Relaxed structures from a DFT study of Na on Ga's site at the threading edge (a-type) dislocation in GaN (P63mc)

They can include metastable forms and reference structures, such as a clean host or a free molecule. Learned potentials proposed many of the starting structures, and made any amorphous part.

The defect in the dipole's cell (Ga339N340Na, charge -1, net moment 1 μB), relaxed in r2SCAN:
680
Lattice="27.1075 0 -0.0001 1.6682 27.6389 -0.0003 0 0 10.3674" pbc="T T T"
Ga 24.301 8.388 -0.001
Ga 27.416 8.492 0
Ga 3.35 8.696 0
Ga 22.724 11.144 -0.001
Ga 19.656 11.19 -0.001
Ga 25.789 11.216 0
Ga 24.175 19.237 0.143
N 21.166 8.381 1.948
N 24.301 8.394 1.948
N 18.042 8.457 1.947
N 27.417 8.504 1.947
N 14.957 8.611 1.944
N 3.353 8.716 1.94
N 11.95 8.828 1.931
N 6.187 9.12 1.896
N 9.136 9.205 1.884
N 19.662 11.206 1.94
N 22.722 11.158 1.939
N 25.778 11.233 1.939
N 1.679 11.435 1.938
N 16.635 11.364 1.941
N 13.646 11.572 1.937
N 4.613 11.749 1.925
N 10.711 11.841 1.92
N 7.651 11.917 1.918
N 21.208 13.943 1.93
N 24.239 13.954 1.93
N 18.211 14.114 1.935
N 27.23 14.157 1.935
N 15.231 14.331 1.938
N 3.088 14.433 1.934
N 12.251 14.542 1.934
N 6.12 14.614 1.931
N 9.201 14.647 1.931
N 22.73 16.654 1.913
N 19.766 16.834 1.924
N 25.696 16.864 1.929
N 1.553 17.14 1.937
N 16.805 17.09 1.937
N 4.583 17.329 1.937
N 13.803 17.276 1.939
N 7.663 17.409 1.938
N 10.75 17.389 1.939
N 21.344 19.503 1.889
N 24.123 19.589 1.934
N 18.448 19.831 1.932
N 27.048 19.843 1.937
N 2.978 20.033 1.934
N 15.421 20.006 1.939
N 6.085 20.142 1.942
N 12.338 20.121 1.943
N 9.216 20.17 1.944
N 20.557 22.446 1.936
N 28.213 22.649 1.946
N 17.287 22.659 1.944
N 4.368 22.81 1.949
N 14.059 22.806 1.949
N 22.772 0.147 1.962
N 19.412 0.165 1.97
N 16.021 0.329 1.962
N 26.19 0.301 1.964
N 2.492 0.486 1.962
N 12.63 0.526 1.962
N 5.892 0.665 1.967
N 9.249 0.686 1.967
N 17.796 2.938 1.961
N 21.113 2.872 1.96
N 24.434 2.903 1.961
N 0.703 3.041 1.962
N 14.436 3.093 1.96
N 4.118 3.234 1.967
N 11.031 3.294 1.965
N 7.578 3.451 1.979
N 19.51 5.632 1.956
N 22.762 5.609 1.956
N 16.245 5.732 1.957
N 26.036 5.669 1.958
N 2.255 5.819 1.963
N 12.931 5.903 1.96
N 5.669 6.084 1.975
N 9.517 6.183 1.969
N 24.973 22.466 1.982
N 7.608 22.892 1.951
N 10.836 22.889 1.951
N 22.735 25 1.987
N 19.262 25.205 1.963
N 26.242 25.191 1.963
N 2.553 25.39 1.954
N 15.872 25.411 1.957
N 5.915 25.552 1.957
N 9.231 25.616 1.959
N 12.537 25.565 1.958
Ga 26.616 21.66 2.535
Ga 19.445 2.015 2.591
Ga 22.775 1.995 2.587
Ga 26.148 2.131 2.591
Ga 16.084 2.167 2.59
Ga 2.444 2.317 2.594
Ga 12.693 2.365 2.592
Ga 5.876 2.516 2.597
Ga 9.279 2.543 2.596
Ga 21.131 4.712 2.59
Ga 24.409 4.741 2.59
Ga 17.855 4.779 2.59
Ga 0.623 4.869 2.593
Ga 14.545 4.927 2.589
Ga 4.01 5.062 2.599
Ga 11.156 5.13 2.593
Ga 7.552 5.307 2.635
Ga 22.739 7.447 2.592
Ga 19.581 7.471 2.592
Ga 25.896 7.504 2.593
Ga 1.915 7.639 2.595
Ga 16.445 7.568 2.591
Ga 13.357 7.722 2.591
Ga 4.951 7.848 2.598
Ga 10.366 7.931 2.589
Ga 21.18 10.214 2.592
Ga 24.273 10.227 2.592
Ga 18.102 10.293 2.592
Ga 27.344 10.339 2.593
Ga 15.07 10.452 2.59
Ga 3.251 10.554 2.591
Ga 12.082 10.662 2.586
Ga 6.172 10.918 2.59
Ga 9.166 10.983 2.586
Ga 19.667 13.032 2.59
Ga 22.728 12.98 2.589
Ga 25.789 13.06 2.589
Ga 16.658 13.203 2.588
Ga 1.685 13.274 2.588
Ga 13.674 13.413 2.587
Ga 4.649 13.564 2.59
Ga 10.7 13.647 2.589
Ga 7.667 13.715 2.59
Ga 21.206 15.753 2.585
Ga 24.27 15.767 2.584
Ga 18.215 15.944 2.586
Ga 27.256 15.994 2.584
Ga 15.246 16.174 2.587
Ga 3.116 16.264 2.589
Ga 6.139 16.434 2.59
Ga 12.246 16.367 2.589
Ga 9.2 16.465 2.59
Ga 22.778 18.449 2.571
Ga 19.806 18.646 2.581
Ga 25.66 18.72 2.579
Ga 16.876 18.934 2.586
Ga 1.506 18.984 2.585
Ga 13.847 19.11 2.588
Ga 4.552 19.162 2.586
Ga 7.653 19.237 2.589
Ga 10.763 19.218 2.589
Ga 18.807 21.646 2.58
Ga 15.624 21.833 2.582
Ga 2.769 21.859 2.568
Ga 6.002 21.972 2.584
Ga 9.218 22.002 2.586
Ga 12.423 21.953 2.585
Ga 24.572 24.209 2.597
Ga 20.937 24.266 2.585
Ga 17.509 24.483 2.583
Ga 27.999 24.462 2.567
Ga 4.264 24.638 2.581
Ga 14.167 24.64 2.585
Ga 7.582 24.727 2.586
Ga 10.87 24.726 2.587
Ga 22.762 26.88 2.588
Ga 19.349 27.045 2.588
Ga 26.181 27.022 2.574
Ga 2.489 27.215 2.587
Ga 15.95 27.245 2.588
Ga 5.888 27.389 2.589
Ga 12.576 27.408 2.589
Ga 9.239 27.46 2.59
Ga 7.686 8.419 2.717
Ga 21.751 21.163 2.685
N 21.131 4.731 4.548
N 17.858 4.795 4.548
N 24.41 4.766 4.549
N 14.553 4.946 4.548
N 19.584 7.472 4.539
N 22.738 7.451 4.54
N 25.891 7.507 4.538
N 1.902 7.635 4.534
N 16.455 7.563 4.536
N 13.381 7.708 4.529
N 4.926 7.828 4.526
N 10.408 7.902 4.516
N 7.698 8.132 4.514
N 21.178 10.205 4.534
N 24.276 10.219 4.534
N 18.098 10.279 4.533
N 27.353 10.324 4.533
N 15.067 10.432 4.532
N 3.265 10.534 4.53
N 12.078 10.643 4.525
N 6.192 10.873 4.509
N 9.157 10.945 4.501
N 19.656 13.013 4.527
N 22.729 12.965 4.527
N 25.804 13.039 4.526
N 1.708 13.25 4.528
N 16.645 13.182 4.53
N 13.661 13.39 4.529
N 4.67 13.538 4.522
N 10.689 13.624 4.52
N 7.673 13.692 4.517
N 21.194 15.728 4.514
N 24.279 15.738 4.515
N 18.207 15.924 4.524
N 27.28 15.962 4.522
N 15.236 16.15 4.531
N 3.133 16.242 4.527
N 12.237 16.348 4.529
N 6.149 16.415 4.527
N 9.199 16.449 4.527
N 22.75 18.391 4.482
N 19.823 18.636 4.509
N 25.685 18.655 4.506
N 16.882 18.911 4.531
N 1.508 18.963 4.527
N 4.558 19.147 4.532
N 13.847 19.094 4.534
N 7.656 19.227 4.534
N 10.763 19.207 4.535
N 21.966 21.242 4.527
N 18.844 21.642 4.542
N 26.632 21.646 4.534
N 15.633 21.83 4.542
N 2.778 21.858 4.533
N 6.006 21.975 4.541
N 9.221 22.004 4.542
N 12.427 21.953 4.543
N 17.51 24.498 4.55
N 28.011 24.502 4.541
N 4.272 24.662 4.546
N 7.588 24.743 4.548
N 10.873 24.739 4.549
N 14.168 24.655 4.549
N 26.188 27.085 4.544
N 19.444 2.041 4.555
N 22.779 2.031 4.554
N 16.083 2.196 4.552
N 26.153 2.175 4.552
N 2.449 2.357 4.556
N 12.693 2.394 4.556
N 5.881 2.542 4.566
N 9.279 2.565 4.565
N 0.621 4.899 4.551
N 4.01 5.093 4.56
N 11.163 5.155 4.557
N 7.568 5.32 4.591
N 20.927 24.282 4.557
N 24.554 24.285 4.578
N 22.763 26.914 4.563
N 19.346 27.076 4.555
N 2.498 27.259 4.551
N 15.949 27.273 4.552
N 5.895 27.419 4.554
N 12.576 27.431 4.555
N 9.243 27.482 4.555
Ga 19.422 0.185 5.182
Ga 22.779 0.176 5.186
Ga 26.192 0.338 5.184
Ga 16.026 0.357 5.181
Ga 2.49 0.517 5.183
Ga 12.631 0.554 5.181
Ga 5.889 0.684 5.182
Ga 9.25 0.704 5.182
Ga 21.117 2.888 5.181
Ga 24.436 2.926 5.181
Ga 17.801 2.955 5.179
Ga 0.701 3.07 5.182
Ga 14.441 3.117 5.179
Ga 4.116 3.265 5.182
Ga 11.033 3.324 5.178
Ga 7.578 3.459 5.182
Ga 19.514 5.638 5.179
Ga 22.762 5.617 5.18
Ga 16.252 5.737 5.175
Ga 26.032 5.68 5.179
Ga 2.247 5.831 5.176
Ga 12.939 5.91 5.169
Ga 5.669 6.104 5.172
Ga 9.508 6.216 5.164
Ga 18.045 8.446 5.181
Ga 21.167 8.375 5.182
Ga 24.301 8.389 5.182
Ga 27.415 8.494 5.183
Ga 14.964 8.593 5.18
Ga 3.349 8.698 5.184
Ga 11.963 8.803 5.177
Ga 6.226 9.066 5.166
Ga 9.118 9.151 5.157
Ga 22.724 11.146 5.183
Ga 19.657 11.191 5.183
Ga 25.788 11.219 5.183
Ga 16.628 11.345 5.181
Ga 1.692 11.417 5.181
Ga 13.64 11.548 5.178
Ga 4.636 11.724 5.177
Ga 10.697 11.813 5.175
Ga 7.656 11.894 5.175
Ga 21.203 13.924 5.182
Ga 24.251 13.936 5.182
Ga 18.201 14.096 5.18
Ga 27.251 14.137 5.181
Ga 15.218 14.307 5.179
Ga 3.108 14.417 5.18
Ga 12.237 14.521 5.18
Ga 6.131 14.6 5.18
Ga 9.197 14.633 5.179
Ga 22.731 16.621 5.179
Ga 19.765 16.826 5.176
Ga 25.718 16.823 5.183
Ga 1.566 17.134 5.181
Ga 16.799 17.068 5.178
Ga 4.589 17.32 5.182
Ga 13.795 17.257 5.182
Ga 7.662 17.401 5.182
Ga 10.744 17.377 5.182
Ga 21.386 19.532 5.16
Ga 18.471 19.814 5.175
Ga 27.029 19.843 5.191
Ga 2.966 20.03 5.184
Ga 15.432 19.993 5.181
Ga 6.077 20.14 5.182
Ga 12.339 20.115 5.182
Ga 9.212 20.168 5.182
Ga 20.619 22.442 5.164
Ga 17.309 22.662 5.172
Ga 28.215 22.669 5.183
Ga 4.354 22.822 5.179
Ga 14.066 22.813 5.178
Ga 7.602 22.901 5.18
Ga 10.836 22.897 5.18
Ga 22.746 25.034 5.2
Ga 19.273 25.232 5.181
Ga 26.274 25.266 5.196
Ga 2.549 25.419 5.182
Ga 15.879 25.434 5.179
Ga 5.91 25.571 5.18
Ga 9.23 25.632 5.181
Ga 12.538 25.583 5.18
Ga 24.139 19.316 5.318
Ga 25.136 22.607 5.342
N 19.412 0.165 7.148
N 16.02 0.33 7.145
N 26.197 0.314 7.144
N 2.495 0.489 7.145
N 12.63 0.526 7.145
N 17.796 2.938 7.144
N 21.113 2.873 7.144
N 24.435 2.905 7.145
N 0.706 3.046 7.145
N 14.436 3.093 7.144
N 11.031 3.294 7.149
N 19.51 5.632 7.139
N 22.762 5.61 7.14
N 16.245 5.732 7.14
N 26.036 5.67 7.142
N 2.256 5.821 7.146
N 12.931 5.903 7.143
N 21.166 8.381 7.131
N 24.301 8.394 7.131
N 18.042 8.457 7.13
N 27.417 8.504 7.13
N 14.957 8.611 7.128
N 3.354 8.717 7.124
N 11.95 8.828 7.115
N 6.188 9.121 7.08
N 9.137 9.205 7.067
N 19.661 11.204 7.123
N 22.722 11.157 7.123
N 25.779 11.232 7.123
N 1.679 11.435 7.122
N 16.635 11.364 7.124
N 13.646 11.572 7.12
N 4.613 11.75 7.109
N 10.711 11.841 7.104
N 7.651 11.917 7.102
N 21.207 13.94 7.113
N 24.239 13.953 7.113
N 18.211 14.113 7.119
N 27.23 14.156 7.117
N 15.231 14.331 7.122
N 3.088 14.434 7.117
N 12.251 14.542 7.117
N 6.12 14.615 7.115
N 9.201 14.647 7.115
N 22.728 16.646 7.096
N 19.766 16.835 7.109
N 25.697 16.861 7.111
N 1.553 17.143 7.117
N 16.804 17.09 7.121
N 4.583 17.33 7.121
N 13.802 17.276 7.122
N 7.663 17.409 7.122
N 10.75 17.389 7.122
N 21.343 19.5 7.077
N 24.116 19.576 7.126
N 18.448 19.831 7.116
N 27.044 19.844 7.105
N 2.977 20.035 7.122
N 15.421 20.006 7.123
N 6.085 20.141 7.125
N 12.337 20.121 7.127
N 9.216 20.169 7.127
N 20.559 22.444 7.123
N 17.288 22.658 7.129
N 28.23 22.655 7.121
N 4.371 22.811 7.13
N 14.059 22.806 7.133
N 7.61 22.892 7.134
N 10.837 22.889 7.135
N 19.258 25.204 7.147
N 26.283 25.233 7.14
N 2.562 25.395 7.14
N 15.871 25.411 7.14
N 5.918 25.553 7.141
N 9.232 25.616 7.143
N 12.537 25.565 7.142
N 22.774 0.148 7.153
N 5.893 0.665 7.15
N 9.25 0.686 7.151
N 4.119 3.236 7.15
N 7.579 3.451 7.163
N 5.669 6.085 7.158
N 9.518 6.183 7.153
N 25.008 22.504 7.168
N 22.713 25.003 7.154
Ga 19.444 2.015 7.774
Ga 22.775 1.998 7.776
Ga 26.153 2.139 7.778
Ga 16.084 2.168 7.774
Ga 2.446 2.319 7.779
Ga 12.693 2.365 7.776
Ga 5.877 2.516 7.781
Ga 9.279 2.543 7.779
Ga 21.131 4.713 7.774
Ga 24.409 4.743 7.775
Ga 17.855 4.779 7.773
Ga 0.625 4.872 7.777
Ga 14.545 4.927 7.772
Ga 4.01 5.063 7.783
Ga 11.156 5.13 7.777
Ga 7.553 5.308 7.819
Ga 22.739 7.447 7.776
Ga 19.581 7.471 7.776
Ga 25.896 7.504 7.777
Ga 1.915 7.64 7.779
Ga 16.445 7.568 7.775
Ga 13.356 7.722 7.775
Ga 4.951 7.849 7.781
Ga 10.366 7.931 7.773
Ga 21.18 10.214 7.776
Ga 24.273 10.227 7.776
Ga 18.102 10.293 7.776
Ga 27.344 10.339 7.776
Ga 15.07 10.452 7.774
Ga 3.251 10.554 7.774
Ga 12.082 10.662 7.77
Ga 6.172 10.919 7.774
Ga 9.166 10.983 7.769
Ga 19.666 13.03 7.773
Ga 22.728 12.98 7.772
Ga 25.789 13.059 7.772
Ga 16.657 13.203 7.772
Ga 1.686 13.274 7.771
Ga 13.674 13.413 7.771
Ga 4.649 13.565 7.774
Ga 10.7 13.647 7.773
Ga 7.667 13.715 7.773
Ga 21.204 15.749 7.768
Ga 24.27 15.766 7.767
Ga 18.214 15.945 7.77
Ga 27.258 15.993 7.765
Ga 15.246 16.174 7.771
Ga 3.115 16.265 7.773
Ga 6.139 16.434 7.774
Ga 12.246 16.367 7.773
Ga 9.2 16.465 7.774
Ga 22.777 18.438 7.752
Ga 19.805 18.647 7.768
Ga 25.657 18.718 7.76
Ga 16.876 18.934 7.77
Ga 1.501 18.986 7.776
Ga 13.846 19.11 7.772
Ga 4.552 19.162 7.773
Ga 7.653 19.237 7.773
Ga 10.763 19.218 7.773
Ga 18.811 21.645 7.765
Ga 26.636 21.652 7.808
Ga 15.625 21.833 7.765
Ga 2.773 21.863 7.774
Ga 6.004 21.972 7.769
Ga 9.219 22.002 7.77
Ga 12.424 21.953 7.769
Ga 20.933 24.268 7.777
Ga 24.583 24.252 7.818
Ga 17.508 24.482 7.768
Ga 28.007 24.466 7.77
Ga 4.268 24.638 7.769
Ga 14.166 24.64 7.769
Ga 7.584 24.727 7.77
Ga 10.87 24.726 7.77
Ga 22.76 26.879 7.783
Ga 19.35 27.046 7.771
Ga 26.194 27.037 7.792
Ga 2.492 27.22 7.774
Ga 15.95 27.245 7.771
Ga 5.889 27.39 7.773
Ga 12.576 27.408 7.772
Ga 9.24 27.46 7.773
Ga 7.686 8.419 7.9
Ga 21.776 21.166 7.853
N 22.779 2.036 9.739
N 19.433 2.06 9.738
N 16.08 2.199 9.736
N 26.157 2.176 9.738
N 2.45 2.355 9.741
N 12.692 2.395 9.74
N 5.881 2.542 9.75
N 9.279 2.565 9.749
N 21.131 4.733 9.732
N 17.855 4.802 9.731
N 24.41 4.766 9.733
N 0.622 4.899 9.735
N 14.551 4.948 9.732
N 4.01 5.092 9.744
N 11.162 5.155 9.74
N 19.583 7.473 9.723
N 22.738 7.451 9.723
N 25.892 7.506 9.722
N 1.903 7.634 9.718
N 16.454 7.566 9.719
N 13.381 7.708 9.713
N 4.927 7.826 9.71
N 10.408 7.902 9.7
N 7.699 8.13 9.698
N 21.178 10.205 9.718
N 24.276 10.217 9.717
N 18.097 10.28 9.717
N 27.354 10.322 9.716
N 15.067 10.434 9.715
N 3.267 10.531 9.713
N 12.078 10.643 9.708
N 6.194 10.87 9.693
N 9.158 10.945 9.685
N 19.655 13.013 9.711
N 22.729 12.963 9.71
N 25.805 13.035 9.71
N 1.713 13.242 9.711
N 16.646 13.183 9.713
N 13.661 13.39 9.713
N 4.675 13.532 9.706
N 10.69 13.624 9.704
N 7.674 13.691 9.701
N 21.192 15.724 9.697
N 24.281 15.731 9.699
N 18.209 15.927 9.708
N 27.293 15.945 9.704
N 3.145 16.227 9.71
N 15.237 16.15 9.714
N 12.238 16.348 9.713
N 6.153 16.413 9.711
N 9.201 16.448 9.711
N 22.753 18.382 9.667
N 19.833 18.642 9.696
N 25.718 18.621 9.686
N 1.539 18.924 9.712
N 16.886 18.912 9.715
N 4.568 19.144 9.716
N 13.849 19.094 9.718
N 7.66 19.227 9.718
N 10.765 19.207 9.719
N 21.977 21.255 9.703
N 18.846 21.644 9.726
N 26.753 21.563 9.7
N 15.634 21.831 9.726
N 2.803 21.863 9.728
N 6.016 21.976 9.725
N 9.225 22.005 9.726
N 12.428 21.953 9.726
N 20.926 24.295 9.747
N 17.509 24.5 9.734
N 24.496 24.5 9.697
N 27.995 24.496 9.734
N 4.272 24.665 9.732
N 7.588 24.744 9.732
N 10.873 24.74 9.732
N 14.168 24.655 9.733
N 22.724 26.973 9.749
N 19.338 27.084 9.738
N 26.202 27.087 9.75
N 2.498 27.256 9.737
N 15.946 27.275 9.736
N 5.896 27.42 9.738
N 12.575 27.431 9.738
N 9.243 27.482 9.739
N 7.568 5.32 9.775
Na 24.407 22.192 10.084
Ga 9.506 6.217 10.348
Ga 6.227 9.063 10.35
Ga 9.118 9.151 10.34
Ga 21.402 19.542 10.339
Ga 20.619 22.45 10.339
Ga 28.161 22.64 10.344
Ga 19.408 0.207 10.365
Ga 22.781 0.168 10.354
Ga 26.186 0.329 10.366
Ga 16.023 0.359 10.364
Ga 2.487 0.513 10.365
Ga 12.63 0.554 10.365
Ga 5.889 0.684 10.366
Ga 9.25 0.704 10.365
Ga 21.116 2.888 10.362
Ga 24.438 2.924 10.363
Ga 17.795 2.964 10.363
Ga 0.701 3.068 10.366
Ga 14.439 3.119 10.362
Ga 4.116 3.263 10.366
Ga 11.032 3.325 10.362
Ga 7.578 3.458 10.366
Ga 19.513 5.639 10.362
Ga 22.763 5.617 10.363
Ga 16.25 5.741 10.359
Ga 26.032 5.679 10.362
Ga 2.247 5.831 10.36
Ga 12.938 5.911 10.353
Ga 5.669 6.103 10.356
Ga 18.044 8.447 10.365
Ga 21.167 8.375 10.366
Ga 14.964 8.595 10.364
Ga 11.963 8.804 10.36
Ga 16.629 11.345 10.364
Ga 1.694 11.412 10.365
Ga 13.64 11.549 10.362
Ga 4.639 11.72 10.361
Ga 10.697 11.813 10.358
Ga 7.657 11.893 10.358
Ga 21.203 13.922 10.366
Ga 24.252 13.931 10.366
Ga 18.202 14.097 10.363
Ga 27.255 14.126 10.365
Ga 15.219 14.308 10.363
Ga 3.113 14.409 10.364
Ga 12.238 14.521 10.364
Ga 6.132 14.599 10.363
Ga 9.198 14.633 10.363
Ga 22.73 16.611 10.363
Ga 19.768 16.829 10.359
Ga 25.734 16.8 10.365
Ga 1.579 17.117 10.365
Ga 16.8 17.069 10.362
Ga 4.592 17.318 10.364
Ga 13.796 17.257 10.365
Ga 7.664 17.401 10.365
Ga 10.745 17.377 10.366
Ga 18.477 19.816 10.359
Ga 27.063 19.841 10.359
Ga 2.97 20.032 10.357
Ga 15.434 19.993 10.364
Ga 6.081 20.141 10.364
Ga 12.341 20.115 10.366
Ga 9.215 20.168 10.366
Ga 17.31 22.663 10.354
Ga 4.36 22.823 10.361
Ga 14.067 22.813 10.362
Ga 7.606 22.902 10.364
Ga 10.838 22.897 10.364
Ga 22.784 25.08 10.364
Ga 19.276 25.237 10.362
Ga 26.181 25.19 10.353
Ga 2.529 25.408 10.358
Ga 15.878 25.435 10.363
Ga 5.908 25.572 10.363
Ga 9.23 25.632 10.364
Ga 12.538 25.583 10.364
